Calculated properties

Calculations on interstitial H in amorphous In-W-Zn oxide (In:W:Zn = 3:1:2) (155-atom sample no. 1) with r²SCAN + transition-state theory (remark: a learned potential made the glass; the activation energy is too high, to judge by measurements on In-Ga-Zn oxides) yield a diffusion activation energy of the defect (charge state +1, 100–400 °C) of 1.01 eV and a log10 of the Arrhenius prefactor of the diffusivity in cm²/s for charge +1 between 100 and 400 °C of -2.1.